ScRuSb (Pnma); r2SCAN; scandium 3d occupation number per atom: 1.9; Sc 3d-band center vs. E_F (occupied states): -2.13 eV; ruthenium 4d occupation number per atom: 7.6; Ru 4d-band center vs. E_F (occupied states): -2.36 eV; antimony 5s occupation number per atom: 1.5; Sb 5s-band center vs. E_F (occupied states): -10.52 eV
Rb6AuCl4 (Cmcm); r2SCAN+rVV10; rubidium 4p occupation number per atom: 6.0; Rb 4p-band center vs. E_F (occupied states): -13.37 eV; gold 5d occupation number per atom: 9.9; Au 5d-band center vs. E_F (occupied states): -4.31 eV; chlorine 3p occupation number per atom: 5.8; Cl 3p-band center vs. E_F (occupied states): -5.46 eV
VOF2 (P1); r2SCAN+U; vanadium 3d occupation number per atom: 2.9; occupied V 3d band centre relative to the VBM: -3.48 eV; oxygen 2p occupation number per atom: 4.6; occupied O 2p band centre relative to the VBM: -3.50 eV; fluorine 2p occupation number per atom: 5.6; occupied F 2p band centre relative to the VBM: -4.70 eV
LaPtCuSn2 (P4/nmm); r2SCAN; lanthanum 5d occupation number per atom: 2.1; La 5d-band center vs. E_F (occupied states): -2.36 eV; lanthanum 4f occupation number per atom: 0.2; La 4f-band center vs. E_F (occupied states): -1.65 eV; platinum 5d occupation number per atom: 9.0; Pt 5d-band center vs. E_F (occupied states): -3.76 eV
Li6CrCl8 (I4/mmm); r2SCAN+U; chromium 3d occupation number per atom: 4.6; occupied Cr 3d band centre relative to the VBM: -2.32 eV; chlorine 3p occupation number per atom: 5.7; occupied Cl 3p band centre relative to the VBM: -4.18 eV
La6Sb2Te3Se (C2/m); r2SCAN+rVV10; antimony 5p occupation number per atom: 3.7; Sb 5p-band center vs. E_F (occupied states): -2.51 eV; tellurium 5s occupation number per atom: 1.6; Te 5s-band center vs. E_F (occupied states): -12.12 eV; tellurium 5p occupation number per atom: 4.4; Te 5p-band center vs. E_F (occupied states): -3.87 eV
Zr6NbPd5 (Immm); r2SCAN; zirconium 4d occupation number per atom: 2.9; Zr 4d-band center vs. E_F (occupied states): -2.27 eV; niobium 4d occupation number per atom: 4.6; Nb 4d-band center vs. E_F (occupied states): -1.40 eV; palladium 4d occupation number per atom: 9.2; Pd 4d-band center vs. E_F (occupied states): -3.89 eV
CsLiTlBr3 (P21/m); r2SCAN+rVV10; cesium 5p occupation number per atom: 6.0; occupied Cs 5p band centre relative to the VBM: -7.18 eV; thallium 6s occupation number per atom: 1.9; occupied Tl 6s band centre relative to the VBM: -3.27 eV; thallium 6p occupation number per atom: 0.8; bromine 4p occupation number per atom: 5.6